formula & case & method & remark & result \\
\hline
a 5-atom Cu cluster on Si(100)-(2×1), with one OH and one H on each dimer, and every OH on the same side of the row & lowest form found, unreacted with the surface & rev-vdW-DF2 & the same calculation in r2SCAN+rVV10 missed its lab check; an atom lies within the surface; includes the cost of raising sunken adatoms to the surface; rests on an intact structure that is metastable against reacting with the surface & energy gain per atom on clustering of isolated adatoms (positive if clustering is favorable) 0.63 eV \\
Rh_6 on the (101) surface of α-cristobalite SiO$_{2}$ bearing 4.9 F atoms per nm² & lowest form found, unreacted with the surface & PBEsol & the same calculation in r2SCAN+rVV10 missed its lab check; an atom lies within the surface & energy gain per atom on clustering of isolated adatoms (positive if clustering is favorable) 2.37 eV \\
TiN(100)-supported Au_5 cluster (bare support) & lowest form found, unreacted with the surface & PBEsol & the same calculation in r2SCAN+rVV10 missed its lab check; a larger cell may hold a lower, longer shape & energy gain per atom on clustering of isolated adatoms (positive if clustering is favorable) 0.34 eV; E_(N−1) + E$_{1}$ − E$_{N}$ (adsorbed clusters and isolated adatom) 0.43 eV; excess energy per atom relative to the bulk metal 0.81 eV; average energy per atom needed to remove all atoms of the cluster from the surface to vacuum as free atoms 2.92 eV; fragmentation energy, N → 3 + 2 atoms, both fragments adsorbed 1.00 eV \\
Bi_2 cluster on the bare (0001) surface of θ-TaN with Ta as the outermost layer & lowest form found, unreacted with the surface & PBEsol & the same calculation in r2SCAN+rVV10 missed its lab check & energy gain per atom on clustering of isolated adatoms (positive if clustering is favorable) -0.18 eV; E_(N−1) + E$_{1}$ − E$_{N}$ (adsorbed clusters and isolated adatom) -0.35 eV; average energy per atom needed to remove all atoms of the cluster from the surface to vacuum as free atoms 4.78 eV \\
Al_4 supported on hydroxylated α-Al$_{2}$O$_{3}$ (0001) with 15.3 bridging OH/nm² & lowest form found, unreacted with the surface & HSE06+D3(BJ)//r2SCAN+rVV10 & the same calculation in r2SCAN+rVV10 missed its lab check; may include a change of the surface itself & energy gain per atom on clustering of isolated adatoms (positive if clustering is favorable) 0.83 eV; average energy per atom needed to remove all atoms of the cluster from the surface to vacuum as free atoms 2.27 eV; fragmentation energy, N → 2 + 2 atoms, both fragments adsorbed 2.50 eV \\
3-atom Ir nucleus on a substrate-free MoS$_{2}$ monolayer with one S vacancy for every 16 top S sites & lowest form found, unreacted with the surface & rev-vdW-DF2 & the same calculation in r2SCAN+rVV10 missed its lab check; each separated part has a vacancy of its own & energy gain per atom on clustering of isolated adatoms (positive if clustering is favorable) -0.09 eV; E_(N−1) + E$_{1}$ − E$_{N}$ (adsorbed clusters and isolated adatom) 0.37 eV \\